Ti3Mg on amorphous ZrO2 / r2SCAN with HSE06 band edges (remark: a learned potential made the glass; doubtful) / Schottky barrier height for holes: 4.30 eV